{"formula": "amorphous Al2O3 with 7.2 OH per nm²", "case": "reaction O-H* + HfCp2Me2 → O-Hf(C5H5)Me2* + CpH (HfCp2Me2 = bis(cyclopentadienyl)dimethylhafnium), 1.11 nm² cell, gas at 10 Pa", "xc": "transition-state theory on ωB97M-V//r2SCAN+rVV10", "remark": "r2SCAN+rVV10 missed its lab check on sticking probabilities; a lower path may exist; includes a surface proton's move; one patch of a glass that a learned potential made; the slab has a lower form; with estimated vibrations", "log10 of the forward rate constant from the adsorbed state (s⁻¹) at 250 °C": 4.3}
{"formula": "clean W(110)", "case": "reaction Mo(NMe2)4 → Mo(NMe2)3* + NMe2* (Mo(NMe2)4 = tetrakis(dimethylamido)molybdenum) at a full inhibitor layer of acetylacetone (enol) (bound by Hacac → C5H7O2* + ½ H2; 2.7 per nm²), 1.48 nm² supercell, gas pressure 10 Pa", "xc": "transition-state theory on optB88-vdW//r2SCAN+rVV10", "remark": "not checked against measurements; a structure isn't fully relaxed; from a constrained structure, not a true saddle; its electronic state is in doubt; the inhibitors move aside, over an unknown barrier; with estimated vibrations", "log10 of the forward rate constant from the adsorbed state (s⁻¹) at 250 °C": -46.2}
{"formula": "clean Cu(111)", "case": "reaction [C2H5O]* + Ru(EtCp)2 → EtCp* + [C2H5O]Ru(EtCp) (Ru(EtCp)2 = bis(ethylcyclopentadienyl)ruthenium) at a full inhibitor layer of ethanol (bound by EtOH → C2H5O* + ½ H2; 4.7 per nm²), 1.48 nm² supercell, gas pressure 10 Pa", "xc": "transition-state theory on rev-vdW-DF2//r2SCAN+rVV10", "remark": "not checked against measurements; from a constrained structure, not a true saddle; with estimated vibrations", "log10 of the forward rate constant from the adsorbed state (s⁻¹) at 250 °C": -6.9}
{"formula": "a-HfO2 with an OH site density of 6.7 sites/nm²", "case": "reaction O-H* + Hf(MeCp)2Me(OMe) → O-Hf(MeCp)2Me* + MeOH (Hf(MeCp)2Me(OMe) = methoxo(methyl)bis(methylcyclopentadienyl)hafnium) at a full inhibitor layer of aniline (bound by aniline + OH* → C6H6N* + H2O; 4.2 per nm²), 1.19 nm² supercell, gas pressure 10 Pa", "xc": "transition-state theory on ωB97M-V//r2SCAN+rVV10", "remark": "not checked against measurements; a surface atom is drawn up, over an unknown barrier; from a constrained structure, not a true saddle; one patch of a glass that a learned potential made; with estimated vibrations", "log10 of the forward rate constant from the adsorbed state (s⁻¹) at 250 °C": -27.3}
{"formula": "bare Ru(0001)", "case": "reaction [C4H7O]* + Hf(NEtMe)4 → NEtMe* + [C4H7O]Hf(NEtMe)3* (Hf(NEtMe)4 = tetrakis(ethylmethylamido)hafnium) at a full inhibitor layer of butanal (bound by butanal → C4H7O* + ½ H2; 3.8 per nm²), 1.57 nm² cell, gas at 10 Pa", "xc": "transition-state theory on rev-vdW-DF2//r2SCAN+rVV10", "remark": "not checked against measurements; from a constrained structure, not a true saddle; with estimated vibrations", "log10 of the forward rate constant from the adsorbed state (s⁻¹) at 250 °C": -9.3}
{"formula": "a-SiO2 with an OH site density of 4.1 sites/nm²", "case": "reaction O-[C4H12NSi]* + WF6 → O-WF5* + [C4H12NSi]F at a full inhibitor layer of bis(dimethylamino)dimethylsilane (bound by SiMe2(NMe2)2 + H* → SiC4H12N* + C2H7N; 2.1 per nm²), 1.45 nm² supercell, gas pressure 10 Pa", "xc": "transition-state theory on optB88-vdW//r2SCAN+rVV10", "remark": "not checked against measurements; one patch of a glass that a learned potential made; the slab has a lower form; with estimated vibrations", "log10 of the forward rate constant from the adsorbed state (s⁻¹) at 400 °C": -1.9}
{"formula": "amorphous Si3N4 with 4.3 NH2 and 4.3 NH per 100 Å² of surface", "case": "reaction [C2H3O2]* + Hf(NEtMe)4 → NEtMe* + [C2H3O2]Hf(NEtMe)3 (Hf(NEtMe)4 = tetrakis(ethylmethylamido)hafnium) at a full inhibitor layer of acetic acid (bound by AcOH + NH2* → C2H3O2* + NH3; 4.3 per nm²), 1.16 nm² supercell, gas pressure 10 Pa", "xc": "transition-state theory on HSE06-D3(BJ)//r2SCAN+rVV10", "remark": "not checked against measurements; crowded by its periodic images; from a constrained structure, not a true saddle; its edge-sharing tetrahedra may be unusually reactive; one patch of a glass that a learned potential made; the slab has a lower form; with estimated vibrations", "log10 of the forward rate constant from the adsorbed state (s⁻¹) at 250 °C": -18.9}
{"formula": "bare Pt(111)", "case": "reaction Hf(NMe2)4 → Hf(NMe2)3* + NMe2* (Hf(NMe2)4 = tetrakis(dimethylamido)hafnium) at a full inhibitor layer of butanethiol (bound by BuSH → C4H9S* + ½ H2; 5.4 per nm²), less one molecule per cell,, 1.67 nm² cell, gas at 10 Pa", "xc": "transition-state theory on rev-vdW-DF2//r2SCAN+rVV10", "remark": "not checked against measurements; a surface atom is drawn up, over an unknown barrier; an unconfirmed saddle; the inhibitors move aside, over an unknown barrier; with estimated vibrations", "log10 of the forward rate constant from the adsorbed state (s⁻¹) at 250 °C": -20.1}
{"formula": "Cu2O(100) slab with 5.6 bridge-bonded OH per nm² (native Cu oxide model)", "case": "reaction HfCl4 → HfCl3* + Cl* at a full inhibitor layer of butanethiol (bound by BuSH + OH* → C4H9S* + H2O; 5.6 per nm²), less one molecule per cell,, 1.43 nm² supercell, gas pressure 10 Pa", "xc": "transition-state theory on HSE06-D3(BJ)//r2SCAN+rVV10", "remark": "not checked against measurements; from a constrained structure, not a true saddle; the top may be a constrained point on the way into the layer; with estimated vibrations", "log10 of the forward rate constant from the adsorbed state (s⁻¹) at 250 °C": 4.8}
{"formula": "TiN(100) (clean surface)", "case": "reaction Ru(dmbd)(CO)3 → Ru(CO)3* + dmbd* (Ru(dmbd)(CO)3 = tricarbonyl(2,3-dimethylbutadiene)ruthenium) at a full inhibitor layer of acetylacetone (enol) (bound by Hacac → C5H7O2* + ½ H2; 3.4 per nm²), 1.78 nm² supercell, gas pressure 10 Pa", "xc": "transition-state theory on optB88-vdW//r2SCAN+rVV10", "remark": "not checked against measurements; from a constrained structure, not a true saddle; its electronic state is in doubt; with estimated vibrations", "log10 of the forward rate constant from the adsorbed state (s⁻¹) at 250 °C": -50.4}
{"formula": "hydroxylated m-ZrO2(-111), bridging OH coverage 4.5 nm⁻²", "case": "reaction O-[C4H12NSi]* + Ru(EtCp)2 → O-Ru(EtCp)* + [C4H12NSi]EtCp* (Ru(EtCp)2 = bis(ethylcyclopentadienyl)ruthenium) at a full inhibitor layer of bis(dimethylamino)dimethylsilane (bound by SiMe2(NMe2)2 + H* → SiC4H12N* + C2H7N; 2.3 per nm²), less one molecule per cell,, 1.33 nm² supercell, gas pressure 10 Pa", "xc": "transition-state theory on ωB97M-V//r2SCAN+rVV10", "remark": "not checked against measurements; from a constrained structure, not a true saddle; with estimated vibrations", "log10 of the forward rate constant from the adsorbed state (s⁻¹) at 250 °C": -58.3}
{"formula": "Si(100)-(2×1):H with one H per dimer atom", "case": "reaction Si-H* + Si3H8 → Si-SiH2(SiH3)* + SiH4, 1.18 nm² supercell, gas pressure 10 Pa", "xc": "transition-state theory on rev-vdW-DF2//r2SCAN+rVV10", "remark": "this method missed its lab check on sticking probabilities; with estimated vibrations", "log10 of the forward rate constant from the adsorbed state (s⁻¹) at 250 °C": -8.5}
{"formula": "(2×1)-reconstructed Si0.5Ge0.5(100) with each dimer atom capped by one H", "case": "reaction Ge-H* + Si2H6 → Ge-SiH3* + SiH4, 1.22 nm² supercell, gas pressure 10 Pa", "xc": "transition-state theory on optB88-vdW//r2SCAN+rVV10", "remark": "r2SCAN+rVV10 missed its lab check on sticking probabilities; one random arrangement of the alloy; with estimated vibrations", "log10 of the forward rate constant from the adsorbed state (s⁻¹) at 250 °C": -7.6}
{"formula": "clean TiSi2(001) with the C54 structure", "case": "reaction Mo(NMe2)4 → Mo(NMe2)3* + NMe2* (Mo(NMe2)4 = tetrakis(dimethylamido)molybdenum), 1.57 nm² supercell, gas pressure 10 Pa", "xc": "transition-state theory on rev-vdW-DF2//r2SCAN+rVV10", "remark": "this method missed its lab check on sticking probabilities; its electronic state is in doubt; other bonds change too; the slab has a lower form; with estimated vibrations", "log10 of the forward rate constant from the adsorbed state (s⁻¹) at 250 °C": 6.9}
{"formula": "a-TiO2 with an OH site density of 4.1 sites/nm²", "case": "reaction MoF6 → MoF5* + F*, 1.46 nm² supercell, gas pressure 10 Pa", "xc": "transition-state theory on rev-vdW-DF2//r2SCAN+rVV10", "remark": "this method missed its lab check on sticking probabilities; a lower path may exist; one patch of a glass that a learned potential made", "log10 of the forward rate constant from the adsorbed state (s⁻¹) at 250 °C": 10.0}
{"formula": "amorphous Ta2O5 with 4.7 OH per nm²", "case": "reaction O-[C4H12NSi]* + MoO2Cl2 → O-MoOCl2(O[C4H12NSi])* at a full inhibitor layer of bis(dimethylamino)dimethylsilane (bound by SiMe2(NMe2)2 + H* → SiC4H12N* + C2H7N; 3.1 per nm²), 1.27 nm² cell, gas at 10 Pa", "xc": "transition-state theory on optB88-vdW//r2SCAN+rVV10", "remark": "not checked against measurements; one patch of a glass that a learned potential made; the slab has a lower form; with estimated vibrations", "log10 of the forward rate constant from the adsorbed state (s⁻¹) at 400 °C": -3.9}